Simulation summary

Compound & Symmetry & Functional & Remark & Formation energy [eV per atom] \\
\hline
CoPt$_{2}$Zn & P4mm, No. 99 & DFT-PBEsol & - & -0.16 \\
ordered PbS$_{0.5}$Se$_{0.5}$ & P3m1, No. 156 & PET-MAD-S 1.6 (machine-learned potential) & - & -0.56 \\
Sr$_{4}$Al$_{5}$La & P4/mmm, No. 123 & hybrid DFT (HSE06) & - & -0.15 \\
MgPb$_{3}$S$_{2}$Se$_{2}$ & R3m, No. 160 & DFT-PBEsol & - & -0.71 \\
Hf5W2 & R-3m & hybrid DFT (HSE06) & - & 0.22 \\
C$_{13}$H$_{6}$Te$_{12}$ & P$\bar{1}$, No. 2 & HSE06+D3(BJ) & doubtful: it includes the strain energy of another functional's geometry & 0.62 \\
In$_{2}$Al$_{5}$P$_{3}$As$_{4}$ & R3m, No. 160 & hybrid DFT (HSE06) & doubtful: it includes the strain energy of another functional's geometry & -0.55 \\
MnFeCo$_{2}$Ge$_{2}$ & Pmc2$_{1}$, No. 26 & MACE-MPA-0 (machine-learned potential) & doubtful: it relaxed to a cell whose proportions differ from the given one's by over 8% & -0.18 \\
Fe$_{5}$Pb & Cmmm, No. 65 & DFT-PBEsol & - & 0.32 \\
cubic perovskite PbVO$_{3}$ & - & SCAN & doubtful: it includes the strain energy of another functional's geometry & -2.11 \\
Pt6AgAuZn4 & I4/mmm & PET-OMat-S (machine-learned potential) & - & -0.39 \\
CeYNi$_{2}$Bi$_{2}$ & P$\bar{4}$m2, No. 115 & PET-OMat-S (machine-learned potential) & - & -0.63 \\
CdPb$_{3}$Se$_{4}$ & I$\bar{4}$2m, No. 121 & MS-PBEl & - & -0.36 \\
MgPb$_{4}$S$_{4}$Se & R3m, No. 160 & mBEEF & doubtful: it includes the strain energy of another functional's geometry & -0.70 \\
BeHgGe$_{2}$P$_{4}$ & I$\bar{4}$, No. 82 & DFT-PBEsol & - & -0.11 \\
HfZn & P4/nmm & RPA@r2SCAN & doubtful: it includes the strain energy of another functional's geometry & -0.13 \\
EuNiSnGe2 & I4mm & rMS-RPBEl & doubtful: it includes the strain energy of another functional's geometry & -0.51 \\
Pd2CuAuZn & Cmcm & hybrid DFT (HSE06) & - & -0.41 \\
Hf$_{3}$Br$_{2}$Cl$_{4}$ & P3m1, No. 156 & r2SCAN+D3(BJ) & - & -1.73 \\
MnFeS$_{2}$ & P$\bar{4}$m2, No. 115 & DFT (LDA) & doubtful & -0.68 \\
SrCu3Sn4O12 & Im-3 & DFT-PBEsol & - & -1.54 \\
Ba$_{2}$CoAuN & P4/mmm, No. 123 & DFT-PBEsol & - & -0.59 \\
BaAs2O6 & C2/c & DFT-PBEsol & - & -1.84 \\
Cd4AsSe2I & Ama2 & DFT (r2SCAN) & - & -0.58 \\
ordered TaPtS$_{3}$Te$_{0.5}$Se$_{0.5}$ & Cm, No. 8 & DFT-PBEsol & - & -0.62 \\
AcRuCoO$_{6}$ & P$\bar{3}$1m, No. 162 & DFT-PBEsol & doubtful & -1.74 \\
Ta$_{3}$CoBi & P2$_{1}$/m, No. 11 & DFT (LDA) & doubtful: it includes the strain energy of another functional's geometry & 0.13 \\
K2N2F & C2/m & DFT (r2SCAN) & - & -1.28 \\
CdGe$_{3}$Zn$_{2}$O$_{6}$ & Cmm2, No. 35 & rev-vdW-DF2 & - & -1.10 \\
CaLaGdCu$_{6}$ & P6/mmm, No. 191 & hybrid DFT (HSE06) & doubtful: it includes the strain energy of another functional's geometry & -0.12 \\
Pt5CuSi & P4/mmm & DFT (r2SCAN) & - & -0.37 \\
Cs$_{3}$MoO$_{3}$H$_{3}$ & R3, No. 146 & AM05 & doubtful: it includes the strain energy of another functional's geometry & -1.30 \\